First-principles data

Calculations on Li₂ZrN₂ [P-3m1, #164] (+3% strain along the [11-20] axis, no transverse cell relaxation) with DFT (PBEsol) yield a computed Eg of 1.70 eV.
With DFT (PBE), we obtain for half-Heusler ZrCoBi (under biaxial strain of +4.5% in the (110) plane) a computed Eg of 0.65 eV.
Experimentally, GaP (F-43m) has a band gap of 2.26 eV (cubic, 300 K). With revPBE, we obtain for GaP a computed Eg of 1.50 eV.
With DFT (PBE), we obtain for ordered Hf₀.₁₂₅Ti₀.₈₇₅Si [Cm, #8] (uniaxial [010] strain of -2.4%) a computed Eg of 0.00 eV.